Computed values

With RPBE on r2SCAN geometries, we obtain for Sc diffusion by exchange with a vacancy in cobalt disilicide (CoSi2) in Fm-3m, No. 225 (starting from Sc_Co + V_Co, lowest-energy pair with Sc moved to the Si site) (remark: not checked against measurements; the host rearranges differently round the pair and the lone vacancy) an Eb(solute–vacancy), with Eb > 0 for attraction of 1.49 eV.